DFT results

Within r²SCAN-D4//ωB97X-D3(BJ), the gas-phase ion-pair formation e⁻ + 2-C4F6 → CF3CCCF2⁺ + F⁻ + e⁻ (parent molecule: hexafluoro-2-butyne) (remark: not checked against measurements) is found to have a thermochemical threshold Eth(0 K) of 10.02 eV.